| Compound | Symmetry | Functional | Effective mass of electrons [mₑ] |
|---|---|---|---|
| FrWCl6 | C2/c | r2SCAN+U+rVV10 | 5.40 |